{"compound": "gas-phase H2O⁺ formation via e⁻ + Pt(CO)2(OH2) → Pt(CO)2 + H2O⁺ + 2e⁻", "method": "r2SCAN-D4//ωB97X-D3(BJ)", "remark": "not checked against measurements", "thermochemical reaction threshold ΔE(0 K) [eV]": 12.60}